First-principles data

Ti4C2SbP [P-6m2, hexagonal], neutral antimony on the phosphorus site (Sb_P), cell size N_atoms = 32 / HSE06 / density of states within about 0.4 eV of the Fermi level: 0.407 states/eV per atom
hcp Ru, iron at a substitutional site (Fe_Ru), substitution level 1/36 / PBEsol / density of states within about 0.4 eV of the Fermi level: 0.787 states/eV per atom / spin polarisation near the Fermi level: 0.19 % / net spin moment of the cell: 0.886 μB / largest spin moment on one atom: 1.185 μB